Crystal, Symmetry, Case, Theory, Remark, Result
WMgN2, R3m, -, HSE06, -, computed band-gap energy 1.67 eV
AuBa4KS4, I4/mmm, -, HSE06, -, computed band-gap energy 3.04 eV
Ca3TeO6, Ia-3, -, r²SCAN, -, atomic volume 14.0 Å3/atom
KAlO2, Pna21, -, r²SCAN, -, modulus of rigidity (G) 36 GPa; E 93 GPa
HfNiCa2O6, P2_1/c, -, r²SCAN, -, bulk modulus B0 184 GPa
Ga16La8O35Se, Cm, -, r²SCANh, -, computed direct gap Eg^dir 3.43 eV; computed band-gap energy (incl. SOC) 3.41 eV; ρ_calc 5.80 g/cc; energy relative to the most stable decomposition products 110 meV/atom
Bi2Sb2Te3, R-3m, -, r²SCAN+rVV10, -, formation energy -0.10 eV per atom
Zn12Mg4AcNaN12, P312, -, r²SCANh, -, ρ_calc 6.17 g/cc; energy relative to the most stable decomposition products 51 meV/atom
Mg22Li2N7F25, P4/mmm, -, r²SCAN+rVV10, -, modulus of rigidity (G) 84 GPa; E 201 GPa
Pt2Ti4B9, P3m1, -, r²SCAN, -, atomic volume 9.5 Å3/atom
Mo3Gd2O12, C2/c, -, HSE06, the magnetic order is undecided, max. atomic moment 6.90 Bohr magnetons; magnetisation μ0M 0.00 T; ferromagnetic stabilization energy relative to the lowest competing magnetic order 0.0 meV per magnetic atom
Al4GaPd4, R-3m, -, RPBE, −0.75 eV on another face, "CO adsorption energy using the revised PBE functional of Hammer, Hansen and Nørskov -0.53 eV"
AlCoFe6, P4/mmm, -, r²SCAN, -, elongation of the equilibrium crystal shape 1; equilibrium crystal shape (ECS) flatness 1.06; weighted surface energy γ̄ (Wulff shape) 2.47 J m⁻²; energy of formation of a 5 nm nanocrystal 0.088 eV per atom; equilibrium crystal shape (ECS) sphericity Ψ 0.97; {001} Wulff area fraction 9 %
ZnGa2SnAs4, I-42m, -, r²SCAN, -, ρ_calc 5.39 g/cc; energy relative to the most stable decomposition products 5 meV/atom; cohesion energy 3.09 eV per atom
Mg2BaLi2SiTe2, R-3m, -, r²SCAN, -, computed direct gap Eg^dir 1.50 eV
Ag6BiO11C, Imm2, "neutral oxygen vacancy, in the oxygen-rich limit", r²SCAN+rVV10, -, defect formation enthalpy ΔHf 0.37 eV
ZnCdPBr, Pna2_1, -, r²SCAN+rVV10, -, ρ_calc 4.60 g/cc; energy relative to the most stable decomposition products 45 meV/atom; cohesion energy 2.50 eV per atom
RhOsSbTeS2, P21, -, r²SCAN+rVV10, -, atomic volume 18.4 Å3/atom
CoNb11As4Te12, Pm, "(001) surface, slab: large", "BEEF-vdW, on RPBE's structures", -, E_ads(N) from BEEF-vdW -0.26 eV
MoW, Cmmm, (001)-oriented surface, r²SCAN, -, surface energy per unit area 3.27 J m⁻²
FeMoP, Pnma, -, r²SCAN, -, atomic volume 11.9 Å3/atom
V5CrMg24O30, P-1, -, r²SCAN+U, -, computed band-gap energy 1.63 eV
Al8Cu4Dy, I4/mmm, -, r²SCAN, 4f moments left out, net magnetic moment μ 0.00 μB per atom
CaLi2OS, P6_3/mmc, -, r²SCAN+rVV10, -, atomic volume 15.4 Å3/atom